Calculated properties

DFT-r2SCAN predicts that hexagonal ordered LuTe₀.₅S₀.₅ (P6₃/mmc) has a volume of 22.9 Å³/atom.
r²SCAN+D3(BJ) gives monoclinic TiSnS₂Se₂ (Cm) a volume of 23.0 Å³/atom.